Compound & Space group & System & Method & Remark & Result \\
\hline
Fe$_{7}$Ni$_{2}$ & P$\bar{3}$m1, No. 164 & Be in an interstitial position (Be$_{\mathrm{i}}$) & DFT-r2SCAN & - & binding energy of one added Be atom -2.49 eV; volume that one added Be atom takes up 11.0 Å³; change of the cell's net moment with one Be atom added -0.72 μB \\
6H-Ba$_{4}$O$_{9}$Ta$_{2}$ & P6$_{3}$/m, No. 176 & Be in an interstitial position (Be$_{\mathrm{i}}$) & DFT-r2SCAN & with the framework broken & binding energy of one added Be atom -1.90 eV \\
tetragonal tungsten silicide & - & Be in an interstitial position (Be$_{\mathrm{i}}$) & DFT-r2SCAN & - & binding energy of one added Be atom -2.52 eV; volume that one added Be atom takes up 9.9 Å³; change of the cell's net moment with one Be atom added 0.00 μB \\
Zr3N4 & Pnma & interstitial Be & DFT-r2SCAN & may include the filling of a band & binding energy of one added Be atom -0.73 eV \\
orthorhombic magnesium silicon nitride & Pna2$_{1}$, No. 33 & Be in an interstitial position (Be$_{\mathrm{i}}$) & DFT-r2SCAN & - & binding energy of one added Be atom -5.23 eV; volume that one added Be atom takes up 8.3 Å³; change of the cell's net moment with one Be atom added 0.00 μB \\
Sc5SiS4 & I4/m & interstitial Be & DFT-r2SCAN & - & binding energy of one added Be atom -2.79 eV; volume that one added Be atom takes up 7.8 Å³; change of the cell's net moment with one Be atom added 0.00 μB \\
ScZr3O & Pm-3m & interstitial Be & DFT-r2SCAN & - & binding energy of one added Be atom -1.35 eV; volume that one added Be atom takes up 12.1 Å³; change of the cell's net moment with one Be atom added 0.00 μB \\
C$_{3}$Hf$_{2}$Ta & Pnma, No. 62 & Be in an interstitial position (Be$_{\mathrm{i}}$) & DFT-r2SCAN & - & binding energy of one added Be atom -3.14 eV; volume that one added Be atom takes up 8.7 Å³; change of the cell's net moment with one Be atom added 0.00 μB \\
hcp Ni & P63/mmc & interstitial Be & DFT-r2SCAN & - & binding energy of one added Be atom -1.71 eV; volume that one added Be atom takes up 11.0 Å³; change of the cell's net moment with one Be atom added -1.13 μB \\
HfN$_{5}$Sc$_{4}$ & Immm, No. 71 & Be in an interstitial position (Be$_{\mathrm{i}}$) & DFT-r2SCAN & - & binding energy of one added Be atom -3.73 eV; volume that one added Be atom takes up 6.0 Å³; change of the cell's net moment with one Be atom added 0.00 μB \\
Hf$_{12}$N$_{7}$Ti & R$\bar{3}$, No. 148 & Be in an interstitial position (Be$_{\mathrm{i}}$) & DFT-r2SCAN & - & binding energy of one added Be atom -0.74 eV; volume that one added Be atom takes up 9.8 Å³; change of the cell's net moment with one Be atom added 0.00 μB \\
γ-Ni$_{31}$Si$_{12}$ & - & Be in an interstitial position (Be$_{\mathrm{i}}$) & DFT-r2SCAN & with one Ni atom pushed out of its site, with the framework broken & binding energy of one added Be atom 0.19 eV \\